First-principles data

Calculations on SiH4 on the fully Si–H terminated Si(111) surface (coverage 0.87 per nm², intact) with r²SCAN+rVV10 yield a shortest nonbonded distance from Si of the adsorbed species to H of the substrate surface of 2.97 Å and a largest Δd(Si-H) on adsorption of 0.002 Å.